orthorhombic Sc3YGaN5 (space group No. 63) by PET-MAD-S 1.6 (machine-learned potential) (remark: doubtful: the cell and its end members may not have kept one structure) -> mixing energy relative to Sc3Ga2N5 and Sc3Y2N5 in the I4/mmm structure 58.34 meV per atom